hexagonal Ru (space group P63/mmc), cleavage fracture on a (0001) plane decorated with Si_Ru substitutional defects, Si areal density 3.95 nm⁻², i.e. 1 per 4 in-plane primitive cells, uncharged cell, interlayer spacing 2.13 Å at the cut; PBEsol on rescaled r²SCAN geometries (remark: not checked against measurements; may be of another magnetic state); rigid ΔW_sep per Si atom (doped minus pure crystal) -1.10 eV; rigid-block cohesive strength estimated at the separation of maximum traction in r2SCAN 38.4 GPa; peak traction change Δσ_max/σ_max,0 relative to the pure crystal (estimated at the r²SCAN peak opening) -8.9 %
wurtzite AlN, substitutional iridium impurity at the aluminum site, charge-state-specific ground-state geometry; HSE06 (remark: not checked against measurements); relaxation volume (charge state +2, electron reservoir at the VBM) 4.3 Å^3; relaxation volume in charge state +2 with the Fermi level at the conduction band minimum 18.3 Å^3; formation energy shift per percent of tensile biaxial (001) strain, q = +2, at E_F = E_V 44 meV/%; strain derivative of the defect formation energy under uniaxial tension along [100], charge state +2, Fermi level at the VBM 16 meV/%